Ag₁₂Cu₄TeBr₁₅ [I4̄3m, No. 217], (1 1 0) surface plane by r²SCAN => specific surface energy 0.07 J/m2
Pt₃AgSn₄ intermetallic [P6₃/mmc, No. 194], (213̄0) surface plane by r²SCAN => specific surface energy 1.02 J/m2
scandium hafnium nitride Sc₄HfN₅ [I4/mmm, No. 139], (1 1 0) surface plane by r²SCAN => specific surface energy 1.47 J/m2
Pa2U2Hf5P10 [P-1], (1-10) surface by r²SCAN => specific surface energy 1.26 J/m2
magnesium palladium silicide Mg₃Pd₁₃Si₂ [P4/mmm, No. 123], (1 1 5) surface plane by GGA-PBEsol => specific surface energy 1.56 J/m2
Y₅RhSn₄ intermetallic [Cmcm, No. 63], (0 1 0) surface plane by r²SCAN => specific surface energy 0.82 J/m2
strontium magnesium aluminum nitride SrMg₂Al₂N₄ [P4/m, No. 83], (1 1 0) surface plane by r²SCAN => specific surface energy 1.52 J/m2
strontium neodymium gallium oxide SrNd₂Ga₂O₇ [Cc, No. 9], (5 1 1) surface plane by r²SCAN => specific surface energy 1.35 J/m2
SbSBr [Pnma, No. 62], (3 0 1) surface plane by r²SCAN+rVV10 => specific surface energy 0.23 J/m2
Ti3BN [P21/m], (21-1) surface by r²SCAN => specific surface energy 2.23 J/m2
magnesium nickel nitride MgNi₃N [Pm3̄m, No. 221], (2 1 1) surface plane, spin polarisation off by r²SCAN => specific surface energy 1.78 J/m2
Ni₂Pt₇ intermetallic [Immm, No. 71], (0 1 5) surface plane by r²SCAN => specific surface energy 1.67 J/m2